First-principles data

crystal; space group; case; theory; remark; result
a-HfO₂ with F coverage of 6.7 nm⁻²; -; "O atom (in ClMoO2; bonded to Mo, and to Hf of the surface; one of 2 alike) of reacted MoO2Cl2 (split into ClMoO2 (on Hf and O) and Cl (on Hf)), adsorbed at a surface density of 0.84 × 10¹⁴ per cm²"; r2SCAN+rVV10; "one small patch, and a learned potential made the glass; the surface is metastable, as it has a lower form; other products may be lower"; "bond length O-Mo 1.73 Å; bond length O-Hf (to the surface) 2.27 Å; height above the adsorbate-free surface's top heavy atom -1.6 Å"
reaction Ir(MeCp)* + H* → Ir* + MeCpH* on Ir(111); -; MeCpH: 1-methylcyclopentadiene; harmonic transition-state theory on RPBE//rev-vdW-DF2; "the saddle is only one stage's, and another may be higher; a much lower path may exist; DFT didn't follow the whole path"; "log10 of the forward rate constant in s⁻¹ (200 °C, per site at unit coverages) -14.3; log10 of the forward rate constant in s⁻¹ (300 °C, per site at unit coverages) -9.9; log10 of the forward rate constant in s⁻¹ (400 °C, per site at unit coverages) -6.8; log10 of the backward rate constant in s⁻¹ (300 °C, per site at unit coverages) 7.8"
diamond cubic Si; Fd3̄m; interstitial hydrogen neighboring a substitutional tin impurity, charge 0, spin 1/2, about C3v symmetry, nucleus: Si with 4 Si at 2.34 to 2.37 Å and 1 H at 2.49 Å, 5.85 Å from the atom with the most spin, mean of 3 alike; HSE06; "this charge is never the stable one; sensitive to the k-mesh; the isotropic part lacks core polarization"; "principal ²⁹Si hyperfine value (smallest in size) 1.77 MHz; principal ²⁹Si hyperfine value (middle in size) 2.15 MHz; principal ²⁹Si hyperfine value (largest in size) -6.96 MHz"
elementary step CH₃CH₂C* + * → CH₃CHC* + H* on Pt(111); -; -; rev-vdW-DF2; -; "C-H distance in the transition state (breaking bond) 1.64 Å; magnitude of the transition state's imaginary frequency (rigid slab) 702 cm-1; net Bader charge on the adsorbate in the transition state 0.03 e; zero-point correction to the forward barrier -0.15 eV"
vapor-phase conversion of SiHCl₃ and AlH₃ into SiH₂Cl₂ and AlH₂Cl by exchange of ligands; -; -; CCSD(T)//ωB97X-D3(BJ); not checked against measurements; reaction enthalpy at 298 K -71.9 kJ/mol
SiO₂(101) (α-cristobalite, single SiOH: 4.9 nm⁻²); -; "C atom (in C6H18HfN3; bonded to 3 H and N; one of 6 alike) of the adsorbed product of the step O-H* + HfCp(NMe2)3 → O-Hf(NMe2)3* + CpH, adsorbed at a surface density of 0.61 × 10¹⁴ per cm²"; r2SCAN+rVV10; the product may have lower forms; "shortest bond length C-H 1.09 Å; longest bond length C-H 1.10 Å; bond length C-N 1.47 Å; height above the adsorbate-free surface's top heavy atom 2.9 Å"
N occupying the oxygen site in amorphous 4:2:3 In-Ga-Zn oxide; -; EF at CBM, vs. ½N₂ and ½O₂, original O-site coordination: 1 Zn (1.90 Å) + 2 In (2.05, 2.19 Å); HSE06; "a learned potential made the glass; not checked against measurements, and a related check on crystals missed; one site in one model; may include the glass's own relaxation"; "formation energy (charge +1) 4.99 eV; formation energy (charge -1) 3.91 eV"
zb-AlN supercell whose cation sublattice is 2.08% beryllium and whose anion sublattice is 2.08% oxygen; -; zero pressure, one Al₄₇BeN₄₇O SQS; r2SCAN; not checked against measurements; lattice constant a 4.364 Å